Compound  Symmetry  Case  Functional  Remark  Result
amorphous indium gallium oxide with an atomic In:Ga ratio of 2:1  -  O atom (bonded to 3 Ga; 3.86 Å from the defect) at interstitial H (charge +1; as a hydroxyl; nearest metals In at 2.5 Å, Ga at 2.6 Å, In at 2.6 Å, Ga at 2.8 Å and In at 2.8 Å)  LAK on r2SCAN geometries  such values missed their lab check; a learned potential made the glass; the sign means little, as η is near 1  quadrupole coupling C_Q of ¹⁷O -2.26 MHz
monoclinic ZrO2, space group P21/c, with La on 6.25% and Mo on 3.12% of cation sites  -  stress-free, one quasi-random Zr29La2MoO64 cell  HSE06 on r2SCAN+rVV10 geometries  not checked against measurements  highest filled level relative to the polar Pca21 phase's (aligned at the anions) -0.02 eV; lowest empty level relative to the polar Pca21 phase's (aligned at the anions) -0.04 eV
single lead atom on the (111) face of nickel  -  -  transition-state theory on RPBE  the same calculation in r2SCAN+rVV10 missed its lab check on barriers; only a scale, as the barrier is under 3 kT  rate per path of hopping in the easiest direction (25 °C) 1.5e+11 s⁻¹; rate per path of hopping in the easiest direction (100 °C) 2e+11 s⁻¹; rate per path of hopping in the easiest direction (250 °C) 2.8e+11 s⁻¹; rate per path of hopping in the easiest direction (400 °C) 3.5e+11 s⁻¹
HfZrO4  Pc  Mg at the Hf position complexed with Y at the Hf position, polar orthorhombic phase, Hf and Zr in alternate (001) planes, charge 0, spin 1/2, about C1 symmetry, nucleus: Y with 7 O at 2.14 to 3.00 Å, part of the defect, 4.48 Å from the atom with the most spin  HSE06  a lower, rearranged state exists; the isotropic part lacks core polarization  isotropic ⁸⁹Y hyperfine coupling a 0.06 MHz; axial ⁸⁹Y hyperfine coupling b (A∥ = a + 2b) -0.10 MHz